formula  system  method  remark  shortest Si-Co bond distance [Å]  d_max(Si–Co) [Å]  Si-Si bond length (min) [Å]  Si-Si bond length (max) [Å]  Si(surface)-N(adsorbate) bond distance [Å]
clean CoSi2(111) with the surface stacking sequence Si/Co/Si  surface Si atom (bonded to 3 Co and 2 Si, and to N of the adsorbate; 0.1 Å above the adsorbate-free surface's top heavy atom; one of 2 alike) beside intact adsorbed SiH2(NEt2)2, areal coverage of 0.91 per square nanometer  r²SCAN+rVV10  partly dissociated, with a bond stretched by over 18%; at best metastable, as a reacted form is lower  2.28  2.31  2.57  2.62  1.86